Calculated properties

formula; space group; theory; bulk modulus [GPa]
Ba2Ru2O7; Fd-3m; SevenNet-0 (machine-learned potential); 138
Mg2CdSnSe4; Pmm2; DFT-PBEsol; 63
Ag2SiTe3; Imm2; DFT-PBEsol; 50
Ba2TiGeO6; P4/mmm; SevenNet-0 (machine-learned potential); 153